Calculated properties

Q: What does DFT-r2SCAN give for hexagonal TiPd$_{2}$Al in No. 194?
A: The density is 7.553 g/cm³, the mean distance to the nearest neighbour is 2.593 Å, the lattice constant a is 4.207 Å, the lattice constant c is 8.252 Å and the mean distance from Ti to its 8 nearest neighbours is 2.778 Å.

In the lab, MoS2 (molybdenite, P63/mmc) shows a density of 5.05 g/cm³ (calculated from X-ray cell).
Task: estimate the r2SCAN+D3(BJ) result for rhombohedral MoS$_{2}$ in No. 166.
Answer: density 5.000 g/cm³, mean distance to the nearest neighbour 2.416 Å, lattice constant a 3.186 Å, lattice constant c 18.14 Å and mean distance from Mo to its 6 nearest neighbours 2.416 Å

Task: estimate the r2SCAN+D3(BJ) result for NbMoSe4 in P3m1 (3 + 3 superlattice).
Answer: density 6.620 g/cm³, mean distance to the nearest neighbour 2.561 Å, lattice constant a 3.382 Å, lattice constant c 38.34 Å, mean distance from Mo to its 6 nearest neighbours 2.543 Å and mean distance from Nb to its 6 nearest neighbours 2.580 Å

Task: estimate the DFT-PBEsol result for MnCo3 in P4/mmm.
Answer: density 8.691 g/cm³, mean distance to the nearest neighbour 2.427 Å, lattice constant a 2.782 Å, lattice constant c 5.720 Å and mean distance from Co to its 8 nearest neighbours 2.428 Å

Task: estimate the r2SCAN+rVV10 result for ReWTe4 in P-3m1 (2 + 2 superlattice).
Answer: density 9.379 g/cm³, mean distance to the nearest neighbour 2.713 Å, lattice constant a 3.594 Å, lattice constant c 27.87 Å, mean distance from W to its 6 nearest neighbours 2.735 Å and mean distance from Re to its 6 nearest neighbours 2.691 Å

Task: estimate the DFT-r2SCAN result for SrPtSi2Ge in I4mm.
Answer: density 7.104 g/cm³, mean distance to the nearest neighbour 2.611 Å, lattice constant a 4.368 Å, lattice constant c 10.08 Å and mean distance from Si to its 4 nearest neighbours 2.521 Å

Task: estimate the DFT-r2SCAN result for HfZrRh2Pd2Ag2 in Pmmm (2 + 2 superlattice).
Answer: density 11.62 g/cm³, mean distance to the nearest neighbour 2.738 Å, lattice constant a 4.031 Å, lattice constant b 4.312 Å, lattice constant c 14.87 Å and mean distance from Zr to its 12 nearest neighbours 2.853 Å

Q: What does DFT-r2SCAN give for Ba6SnGeO2 in Pmma (2 + 2 superlattice)?
A: The density is 5.468 g/cm³, the mean distance to the nearest neighbour is 2.921 Å, the lattice constant a is 7.668 Å, the lattice constant b is 5.419 Å, the lattice constant c is 15.31 Å and the mean distance from Sn to its 12 nearest neighbours is 3.855 Å.